Calculated properties

Task: estimate the HSE06 result for substitutional Ni in carbon (C) in Fd-3m (charge +1, spin 1/2, about C2v symmetry, nucleus: C with 4 C at 1.53 to 1.55 Å, 3.84 Å from the atom with the most spin, mean of 4 alike).
Answer: principal ¹³C hyperfine value (smallest in size) 10.1 MHz, principal ¹³C hyperfine value (middle in size) 10.3 MHz, principal ¹³C hyperfine value (largest in size) 17.0 MHz and core-polarization part of the isotropic ¹³C hyperfine coupling -2.11 MHz

Q: What does HSE06 give for an O interstitial neighboring a substitutional Mg impurity at the Si site in 4H-silicon carbide (4H polytype, charge -1, spin 1/2, on the quasi-cubic site of Si, about Cs symmetry, nucleus: C with 1 O at 1.35 Å, 2 Si at 1.81 Å and 1 Mg at 2.34 Å, with the most spin)?
A: The principal ¹³C hyperfine value (smallest in size) is 9.05 MHz, the principal ¹³C hyperfine value (middle in size) is 12.4 MHz, the principal ¹³C hyperfine value (largest in size) is 207 MHz and the core-polarization part of the isotropic ¹³C hyperfine coupling is -75.2 MHz.